Formula	Symmetry	Case	Theory	Nearest-neighbor distance averaged over all atoms [Å]	Slab thickness between the outermost nuclei [Å]	Minimum interatomic distance [Å]
tetragonal Ge2La2Sc	P4/mbm	(100) slab, 14.9 Å film	r²SCAN	2.883	14.02	2.576